Calculated properties

## Gd2Cu2GeSn (P-6m2)
DFT-HSE06 results
lowest ω_opt(Γ) (< 0 if imaginary): -59.28 cm^-1

## PdSrAs (P6_3/mmc)
DFT (LDA) results
lowest ω_opt(Γ) (< 0 if imaginary): 64.88 cm^-1